compound & system & theory & remark & C_Q(¹⁷O) [MHz] \\
\hline
amorphous InZnO_x (In/Zn = 1/2) & O atom (bonded to 2 In and 2 Zn; 3.62 Å from the defect) at interstitial H (charge +1; as a hydroxyl; nearest metals Zn at 2.3 Å, Zn at 2.4 Å, Zn at 2.5 Å, In at 2.6 Å and Zn at 2.7 Å) & HSE06 on r2SCAN geometries & such values missed their lab check; a learned potential made the glass; includes a lasting rearrangement of the glass & -3.46 \\
amorphous mixed oxide of indium, gallium and zinc in the atomic proportions 1:3:6 & O atom (bonded to 1 Ga and 2 Zn; 3.02 Å from the defect) at interstitial H (charge -1; as a hydroxyl; nearest metals Zn at 2.6 Å, Zn at 2.7 Å, Zn at 2.9 Å, Ga at 3.0 Å and In at 3.2 Å) & LAK on r2SCAN geometries & such values missed their lab check; a learned potential made the glass; it may ionize in a larger cell; metals trap two of the electrons, and in HSE06 such forms are almost never as stable as charge +1 & 4.70 \\